Crystal; Symmetry; Theory; Result
ThIr2Si2; P4/nmm, tetragonal; r²SCAN; "n(Si 3p) per atom summed over filled states 2.7; centroid of the occupied Si 3p PDOS (EF = 0) -4.16 eV"
LaAg3Au; P21/m, monoclinic; r²SCAN; "n(Au 5d) per atom summed over filled states 9.6; centroid of the occupied Au 5d PDOS (EF = 0) -4.81 eV"
Ca3Pt4Al4; I-43m, cubic; r²SCAN; "n(Pt 5d) per atom summed over filled states 9.3; centroid of the occupied Pt 5d PDOS (EF = 0) -3.56 eV; n(Al 3p) per atom summed over filled states 2.4; centroid of the occupied Al 3p PDOS (EF = 0) -3.42 eV"
SrPtBr6; C2/c, monoclinic; r²SCAN+rVV10; "n(Pt 5d) per atom summed over filled states 8.3; platinum 5d band centre (filled states only, valence band top at zero) -3.48 eV; n(Br 4p) per atom summed over filled states 5.4; bromine 4p band centre (filled states only, valence band top at zero) -1.87 eV"
RbBa2SbO5; Immm, orthorhombic; r²SCAN; "n(Rb 4p) per atom summed over filled states 6.0; rubidium 4p band centre (filled states only, valence band top at zero) -9.65 eV; n(Ba 5p) per atom summed over filled states 5.9; barium 5p band centre (filled states only, valence band top at zero) -10.73 eV; n(Sb 5s) per atom summed over filled states 0.7; antimony 5s band centre (filled states only, valence band top at zero) -7.31 eV"
Y4BiP2; Cmcm, orthorhombic; r²SCAN+rVV10; "n(Y 4d) per atom summed over filled states 2.1; n(Bi 6s) per atom summed over filled states 1.6; centroid of the occupied Bi 6s PDOS (EF = 0) -11.25 eV; n(Bi 6p) per atom summed over filled states 3.8; centroid of the occupied Bi 6p PDOS (EF = 0) -2.76 eV; n(P 3p) per atom summed over filled states 3.9"
BaAg2In2; I4/mmm, tetragonal; r²SCAN; "n(Ba 5p) per atom summed over filled states 6.0; centroid of the occupied Ba 5p PDOS (EF = 0) -13.95 eV; n(Ag 4d) per atom summed over filled states 9.8; centroid of the occupied Ag 4d PDOS (EF = 0) -4.97 eV; n(In 5s) per atom summed over filled states 1.4; centroid of the occupied In 5s PDOS (EF = 0) -5.57 eV"
Sr2CuSi2O7; P-421m; r²SCAN; "n(Cu 3d) per atom summed over filled states 9.2; copper 3d band centre (filled states only, valence band top at zero) -1.67 eV; n(Si 3p) per atom summed over filled states 0.9; silicon 3p band centre (filled states only, valence band top at zero) -4.74 eV; n(O 2p) per atom summed over filled states 5.2; oxygen 2p band centre (filled states only, valence band top at zero) -3.26 eV"
Pd2AgS; P21/c, monoclinic; r²SCAN; "n(Pd 4d) per atom summed over filled states 9.2; centroid of the occupied Pd 4d PDOS (EF = 0) -2.72 eV; n(Ag 4d) per atom summed over filled states 9.9; centroid of the occupied Ag 4d PDOS (EF = 0) -4.24 eV; n(S 3p) per atom summed over filled states 4.4; centroid of the occupied S 3p PDOS (EF = 0) -4.83 eV"
Pt7AlSi2; I4/mmm, tetragonal; r²SCAN; "n(Pt 5d) per atom summed over filled states 9.0; centroid of the occupied Pt 5d PDOS (EF = 0) -3.83 eV; n(Al 3p) per atom summed over filled states 2.1; centroid of the occupied Al 3p PDOS (EF = 0) -4.80 eV; n(Si 3p) per atom summed over filled states 2.8; centroid of the occupied Si 3p PDOS (EF = 0) -5.47 eV"
LuNiGa4; Cmcm, orthorhombic; r²SCAN; "n(Lu 5d) per atom summed over filled states 2.3; centroid of the occupied Lu 5d PDOS (EF = 0) -3.20 eV; n(Lu 4f) per atom summed over filled states 14; centroid of the occupied Lu 4f PDOS (EF = 0) -5.36 eV; n(Ni 3d) per atom summed over filled states 8.9; centroid of the occupied Ni 3d PDOS (EF = 0) -2.49 eV"
SrIrAl4Si2; P4/mmm, tetragonal; r²SCAN; "n(Ir 5d) per atom summed over filled states 8.3; centroid of the occupied Ir 5d PDOS (EF = 0) -3.47 eV; n(Al 3p) per atom summed over filled states 2.1; centroid of the occupied Al 3p PDOS (EF = 0) -4.17 eV; n(Si 3p) per atom summed over filled states 3.3; centroid of the occupied Si 3p PDOS (EF = 0) -3.46 eV"
Ba8MgIn2; C2/m, monoclinic; r²SCAN; "n(Ba 5p) per atom summed over filled states 6.0; centroid of the occupied Ba 5p PDOS (EF = 0) -14.55 eV; n(In 5s) per atom summed over filled states 1.7; centroid of the occupied In 5s PDOS (EF = 0) -4.85 eV; n(In 5p) per atom summed over filled states 3.7; centroid of the occupied In 5p PDOS (EF = 0) -0.77 eV"
NiCr2Se4; C2/m, monoclinic; r²SCAN; "n(Ni 3d) per atom summed over filled states 8.6; nickel 3d band centre (filled states only, valence band top at zero) -2.80 eV; n(Cr 3d) per atom summed over filled states 4.8; chromium 3d band centre (filled states only, valence band top at zero) -2.44 eV; n(Se 4p) per atom summed over filled states 4.6; selenium 4p band centre (filled states only, valence band top at zero) -3.41 eV"
YGaF6; C2/m; r²SCAN+rVV10; "n(F 2p) per atom summed over filled states 5.6; fluorine 2p band centre (filled states only, valence band top at zero) -1.55 eV"
Sc3Ga3Al; C2/m, monoclinic; r²SCAN; "n(Al 3p) per atom summed over filled states 2.2; centroid of the occupied Al 3p PDOS (EF = 0) -3.61 eV"
CsRbSiSe2S; C2/m, monoclinic; r²SCAN+rVV10; "n(Cs 5p) per atom summed over filled states 6.0; cesium 5p band centre (filled states only, valence band top at zero) -7.74 eV; n(Rb 4p) per atom summed over filled states 6.0; rubidium 4p band centre (filled states only, valence band top at zero) -10.29 eV; n(Si 3p) per atom summed over filled states 2.2; n(Se 4p) per atom summed over filled states 4.9"
KGaI2; Cm; r²SCAN+rVV10; "n(K 3p) per atom summed over filled states 6.0; potassium 3p band centre (filled states only, valence band top at zero) -13.58 eV; n(Ga 4s) per atom summed over filled states 1.9; gallium 4s band centre (filled states only, valence band top at zero) -3.83 eV; n(Ga 4p) per atom summed over filled states 1.1; n(I 5p) per atom summed over filled states 5.4"
GeIrSe; P21, monoclinic; r²SCAN; "n(Ge 4s) per atom summed over filled states 1.5; germanium 4s band centre (filled states only, valence band top at zero) -8.21 eV; n(Ge 4p) per atom summed over filled states 2.5; germanium 4p band centre (filled states only, valence band top at zero) -3.19 eV; n(Ir 5d) per atom summed over filled states 7.9; iridium 5d band centre (filled states only, valence band top at zero) -2.89 eV"
LaNiIr; P-6m2, hexagonal; r²SCAN; "n(Ir 5d) per atom summed over filled states 8.1; centroid of the occupied Ir 5d PDOS (EF = 0) -2.37 eV"
Sc2Ir2Ga3Ge; Cm, monoclinic; r²SCAN; "n(Sc 3d) per atom summed over filled states 1.8; centroid of the occupied Sc 3d PDOS (EF = 0) -2.23 eV; n(Ir 5d) per atom summed over filled states 8.1; centroid of the occupied Ir 5d PDOS (EF = 0) -2.92 eV; n(Ga 4s) per atom summed over filled states 1.1; centroid of the occupied Ga 4s PDOS (EF = 0) -7.04 eV"
Hf3NbC4; Cmmm, orthorhombic; r²SCAN; "n(Hf 5d) per atom summed over filled states 2.8; n(Nb 4d) per atom summed over filled states 3.8; n(C 2p) per atom summed over filled states 3.3; centroid of the occupied C 2p PDOS (EF = 0) -3.56 eV"
CaLaB12; P4/mmm, tetragonal; r²SCAN; "n(La 5d) per atom summed over filled states 1.6; centroid of the occupied La 5d PDOS (EF = 0) -4.76 eV; n(La 4f) per atom summed over filled states 0.2; centroid of the occupied La 4f PDOS (EF = 0) -3.05 eV; n(B 2p) per atom summed over filled states 2.5; centroid of the occupied B 2p PDOS (EF = 0) -5.53 eV"
CdMn7O12; Im-3; r²SCAN+U; "n(Cd 4d) per atom summed over filled states 10; centroid of the occupied Cd 4d PDOS (EF = 0) -8.60 eV; n(Mn 3d) per atom summed over filled states 4.9; centroid of the occupied Mn 3d PDOS (EF = 0) -4.69 eV; n(O 2p) per atom summed over filled states 5.1; centroid of the occupied O 2p PDOS (EF = 0) -4.39 eV"
FeCoPt; P63/mmc, hexagonal; r²SCAN; "n(Fe 3d) per atom summed over filled states 6.6; centroid of the occupied Fe 3d PDOS (EF = 0) -3.10 eV; n(Co 3d) per atom summed over filled states 7.8; centroid of the occupied Co 3d PDOS (EF = 0) -2.39 eV; n(Pt 5d) per atom summed over filled states 9.0; centroid of the occupied Pt 5d PDOS (EF = 0) -3.85 eV"
Co2TiGe; P63/mmc, hexagonal; r²SCAN; "n(Ge 4p) per atom summed over filled states 3.2; centroid of the occupied Ge 4p PDOS (EF = 0) -3.96 eV"
Fe2Se3; C2/m, monoclinic; r²SCAN; "n(Fe 3d) per atom summed over filled states 6.3; centroid of the occupied Fe 3d PDOS (EF = 0) -4.12 eV; n(Se 4p) per atom summed over filled states 4.7; centroid of the occupied Se 4p PDOS (EF = 0) -3.33 eV"
In3Si23; Pm-3n, cubic; r²SCAN; "n(In 5s) per atom summed over filled states 1.8; centroid of the occupied In 5s PDOS (EF = 0) -4.44 eV; n(In 5p) per atom summed over filled states 1.1; centroid of the occupied In 5p PDOS (EF = 0) -4.33 eV; n(Si 3p) per atom summed over filled states 2.8; centroid of the occupied Si 3p PDOS (EF = 0) -4.36 eV"
N2S3O2; C2/c, monoclinic; r²SCAN+rVV10; "n(N 2p) per atom summed over filled states 3.6; nitrogen 2p band centre (filled states only, valence band top at zero) -4.37 eV; n(S 3p) per atom summed over filled states 2.8; sulfur 3p band centre (filled states only, valence band top at zero) -5.05 eV; n(O 2p) per atom summed over filled states 4.7; oxygen 2p band centre (filled states only, valence band top at zero) -4.08 eV"
ZnCoO3; C2/c; r²SCAN+U; "n(Zn 3d) per atom summed over filled states 9.9; zinc 3d band centre (filled states only, valence band top at zero) -4.94 eV; n(Co 3d) per atom summed over filled states 6.9; cobalt 3d band centre (filled states only, valence band top at zero) -3.78 eV; n(O 2p) per atom summed over filled states 5.0; oxygen 2p band centre (filled states only, valence band top at zero) -3.53 eV"
Te; Pm-3m; r²SCAN+rVV10; "n(Te 5s) per atom summed over filled states 1.9; centroid of the occupied Te 5s PDOS (EF = 0) -11.63 eV; n(Te 5p) per atom summed over filled states 4.0; centroid of the occupied Te 5p PDOS (EF = 0) -3.41 eV"
Al2TiCl8; C2/c; r²SCAN+U+rVV10; "n(Al 3p) per atom summed over filled states 1.4; n(Ti 3d) per atom summed over filled states 2.6; titanium 3d band centre (filled states only, valence band top at zero) -1.17 eV; n(Cl 3p) per atom summed over filled states 5.4; chlorine 3p band centre (filled states only, valence band top at zero) -4.01 eV"